First-principles data

formula & symmetry & system & theory & strain component in the direction normal to (001) [%] \\
\hline
Mg$_{2}$ZnO$_{3}$ & I4/mmm & +0.75% biaxial strain parallel to (001) & PBEsol & -0.586 \\
ordered ZnS$_{0.5}$Se$_{0.5}$ & P$\bar{4}$m2 & +4.5% biaxial strain parallel to (001) & PBEsol & -5.680 \\